Ba2InO (Cmcm) was studied in r2SCAN+rVV10, where its states at the Fermi level equals 0.31 per eV per atom.
Within r²SCAN, Ag<sub>2</sub>LaBa (No. 31) is found to have a states at the Fermi level of 0.90 per eV per atom.